## gaseous Ni(tmeda)Cl2, 10 Pa in 100 Pa of N2, tmeda: tetramethylethylenediamine
unimolecular rate theory on CCSD(T)//PBE0-D3(BJ) results
remark: the same calculation in ωB97M-V missed its lab check on main-group rates; the program warned about an electronic state
log k upper limit (base 10, k in s⁻¹) for total one-step unimolecular decomposition at 100 °C: -16.7
log k upper limit (base 10, k in s⁻¹) for total one-step unimolecular decomposition at 200 °C: -9.4
log k upper limit (base 10, k in s⁻¹) for total one-step unimolecular decomposition at 300 °C: -4.5
log k upper limit (base 10, k in s⁻¹) for total one-step unimolecular decomposition at 400 °C: -1.2
T(k_tot,upper = 0.01 s⁻¹) for one-step unimolecular decomposition: 370 °C